Calculated properties

crystal, system, functional, remark, "ν_res, lowest resonant scattering frequency of phonons, sharp or broad, from phase shifts [THz]"
4H-silicon carbide, "substitutional Fe impurity at the C site (FeC), 4H, C(k) site, charge +1, 1 unpaired electron, Fe off-centre, akin to an interstitial–vacancy pair", PBEsol (partly with r²SCAN force constants) + T-matrix, "not checked against measurements; the defect's scattering is probably a little low; a charged defect's resonance can depend on the cell's size; leaves out scattering by the defect's spin or reorientation; from a small supercell, whose images affect the defect strongly", 3.1